DFT results

rhombohedral FeHfNi4 in R3m was studied in RPA@PBEsol (remark: doubtful: it includes the strain energy of another functional's geometry), where its mixing enthalpy with respect to F-43m HfFe5 and F-43m HfNi5 equals 7.834 meV atom⁻¹.